DFT results

CuBe2AlSe4 in I-4; r2SCANh; energy relative to the most stable decomposition products 17 meV per atom
Mn₂TlSbTe in I4mm, #107; r²SCAN; energy relative to the most stable decomposition products -17 meV per atom
Sm₂MgS₄ in Fd-3m, #227; GGA-PBE; energy relative to the most stable decomposition products 47 meV per atom
TiRh₂Be in Fm-3m, #225; r²SCAN; energy relative to the most stable decomposition products -80 meV per atom; density of states at the Fermi energy 0.08 per eV per atom
(POBr₃)₂(Br₂) in P-1, #2; r2SCAN+D4; energy relative to the most stable decomposition products 29 meV per atom
uranium trioxide in Pnma, #62; r²SCAN; energy relative to the most stable decomposition products -80 meV per atom
yttrium hafnate in Cc, #9; r²SCAN; energy relative to the most stable decomposition products 11 meV per atom
Rb₂TeS₂ in Pmmn, #59; r2SCAN+rVV10; energy relative to the most stable decomposition products 16 meV per atom
Tl₃MoCl₅ in Aem2, #39; r2SCAN+U+rVV10; energy relative to the most stable decomposition products 74 meV per atom
Mg₄Pd₃Bi in P4/mmm, #123; r²SCAN; energy relative to the most stable decomposition products 68 meV per atom
NaMnGe in P4/nmm; r²SCAN; energy relative to the most stable decomposition products -16 meV per atom; density of states at the Fermi energy 0.41 per eV per atom
Os₃Ir₂Cu₃ in P-6m2, #187; r²SCAN; energy relative to the most stable decomposition products 74 meV per atom; atomisation energy per atom 6.22 eV atom⁻¹; density of states at the Fermi energy 0.69 per eV per atom
Rb2CuNiF6 in C2; r2SCAN+U; energy relative to the most stable decomposition products 5 meV per atom
ScCoSn in P4₂/mmc, #131; r²SCAN; energy relative to the most stable decomposition products 252 meV per atom; density of states at the Fermi energy 0.69 per eV per atom
Th2Ni3S2 in P21/m; r²SCAN; energy relative to the most stable decomposition products 62 meV per atom; density of states at the Fermi energy 0.46 per eV per atom
CeNH in F-43m, #216; r²SCAN; energy relative to the most stable decomposition products -31 meV per atom
radium azide in C2/m, #12; r²SCAN; energy relative to the most stable decomposition products 57 meV per atom
CrMoO₄ in I4₁md, #109; r2SCAN+U; energy relative to the most stable decomposition products -22 meV per atom
RbCrCl3 in P4/mbm; r2SCAN+U+rVV10; energy relative to the most stable decomposition products -11 meV per atom
Sr₅Mn₃As₂F₁₀ in Cm, #8; r2SCAN+U; energy relative to the most stable decomposition products -8 meV per atom
CoTiAs₂O₆ in I-42d, #122; r2SCAN+U; energy relative to the most stable decomposition products 33 meV per atom
Re₁₁Pd₂Al₇ in P4/mmm, #123; GGA-PBE; energy relative to the most stable decomposition products 37 meV per atom
tetragonal spinel copper chromite; r²SCAN; energy relative to the most stable decomposition products 6 meV per atom
CrVO₃F in Amm2, #38; r2SCAN+U; energy relative to the most stable decomposition products -2 meV per atom